First-principles data

| crystal | symmetry | system | method | remark | minimum Griffith mode-I fracture toughness over crack-front directions [MPa m^0.5] | mode I critical stress intensity factor from the Griffith criterion, maximized over crack-front directions [MPa m^0.5] |
|---|---|---|---|---|---|---|
| B2Zr | #191 | decohesion between adjacent (10-11) planes, isostructural with AlB2 | r²SCAN | this method missed its lab check; leaves out plastic flow and lattice trapping | 1.76 | 1.84 |